Calculated properties

r²SCAN+rVV10 run on InGaS2 (R3m) (remark: without LO-TO splitting) finished: top zone-centre optical mode = 331 cm^-1
MACE-MPA-0 (machine-learned potential) run on hcp Co (P63/mmc, hexagonal) (remark: without LO-TO splitting) finished: top zone-centre optical mode = 246 cm^-1
rev-vdW-DF2 run on HfOs (Pm-3m, cubic), +1% (111) biaxial strain (remark: without LO-TO splitting) finished: top zone-centre optical mode = 158 cm^-1
PET-OMAD-S (machine-learned potential) run on ordered CdSe0.5Te0.5 (R3m, rhombohedral), +1% (0001) biaxial strain (remark: without LO-TO splitting) finished: top zone-centre optical mode = 171 cm^-1
GGA-PBE run on tetragonal OSZr, -3% [110] uniaxial strain (remark: without LO-TO splitting) finished: top zone-centre optical mode = 595 cm^-1
GGA-PBE run on AlPt2 (I4/mmm, tetragonal) (remark: without LO-TO splitting) finished: top zone-centre optical mode = 337 cm^-1
MACE-MPA-0 (machine-learned potential) run on TiMnS4 (P21/c) (remark: without LO-TO splitting) finished: top zone-centre optical mode = 297 cm^-1
GGA-PBEsol run on In3GaAl2Sb6 (P-4m2), -2% biaxial strain in the (001) plane (remark: without LO-TO splitting) finished: top zone-centre optical mode = 326 cm^-1